crystal  theory  remark  common logarithm of the desorption rate coefficient k_des in s⁻¹ at 200 °C  common logarithm of the desorption rate coefficient k_des in s⁻¹ at 300 °C  common logarithm of the desorption rate coefficient k_des in s⁻¹ at 400 °C
CH4 on Si-terminated hexagonal MoSi2(10-11)  detailed balance with unit sticking on rev-vdW-DF2  this method missed its lab check on binding energies  11.2  11.3  11.4
CH2CCH2/Ru(10-11) adsorption system  detailed balance with unit sticking on RPBE//rev-vdW-DF2  the same calculation in rev-vdW-DF2 missed its lab check on binding energies  -0.4  2.8  5.0
MoO3/Mo(111) adsorption system  detailed balance with unit sticking on rev-vdW-DF2  this method missed its lab check on binding energies  -63.4  -49.2  -39.2